Crystal; Case; Method; Remark; Result
near-interface Si vacancy in HfSiO4/Si(001); 4.6 Å into the Si from interface 1, the upper (001) face of Si against HfSiO4, at a site bonded to 4 Si; hybrid DFT (HSE06); "one site in one model; a nearby site is lower; a lower state of another sort isn't counted; not converged with the cell's size; this method missed its lab check; includes rebonding"; "E − E_v of Si for the vertical 0 → -1 transition 1.15 eV; ionic relaxation energy in charge state -1 after a vertical transition from charge state 0 0.36 eV; E − E_v of Si for the vertical -1 → 0 transition 0.33 eV; ionic relaxation energy in charge state 0 after a vertical transition from charge state -1 0.46 eV; offset ΔQ of the potential energy minima in the configuration coordinate diagram, 0/-1 6.5 amu^½ Å"
H interstitial close to the Si(001)/SiO2 interface; 0.5 Å into the Si from interface 1, bonded to 1 O at charge +1, bonded to 1 Si at charge -1; hybrid DFT (HSE06); "one site in one model; its depth differs with its charge; this method missed its lab check; includes rebonding"; "E − E_v of Si for the vertical 0 → +1 transition 0.06 eV; ionic relaxation energy in charge state +1 after a vertical transition from charge state 0 0.60 eV; offset ΔQ of the potential energy minima in the configuration coordinate diagram, +1/0 7.8 amu^½ Å"